DFT results

- tetragonal Cs2HBr [P4/mmm]: DFT (PBE) formation energy per atom -0.95 eV/atom
- orthorhombic ordered Zr0.5Ti0.5C [Pmmn]: PW91 (remark: doubtful: it includes the strain energy of another functional's geometry) formation energy per atom -0.87 eV/atom
- tetragonal niobium digermanide [I4/mmm]: DFT (PBE) formation energy per atom -0.29 eV/atom; vs experimental value: NbGe2 (hexagonal, P6222): formation enthalpy -87.1 kJ/mol (298 K, derived from disproportionation temperature and thermodynamic data)
- orthorhombic PbCP2H5I3 [Amm2]: DFT (PBE) formation energy per atom -0.02 eV/atom
- trigonal TiSnS3Se [P3m1]: vdW-DF2 (remark: doubtful: it includes the strain energy of another functional's geometry) formation energy per atom -0.79 eV/atom
- rhombohedral Sc2CaZrO6 [R3]: DFT (PBE) formation energy per atom -3.41 eV/atom
- cubic perovskite lead hafnium oxide, relaxed from Pmmm: vdW-DF-cx formation energy per atom -2.76 eV/atom
- tetragonal VCoB2 [I-4m2]: DFT (PBEsol) formation energy per atom -0.66 eV/atom
- tetragonal ordered Sr0.5Ca0.5 [P4/mmm]: SevenNet-0 (machine-learned potential) formation energy per atom 0.02 eV/atom
- rhombohedral BaZnF2Cl2 [R-3m]: DFT (PBEsol) formation energy per atom -2.06 eV/atom
- tetragonal ScInO3 [I4/mcm]: DFT (PBE) (remark: doubtful: it includes the strain energy of another functional's geometry) formation energy per atom -1.92 eV/atom
- trigonal RuZrTiN3 [P3m1]: DFT (PBEsol) formation energy per atom -1.12 eV/atom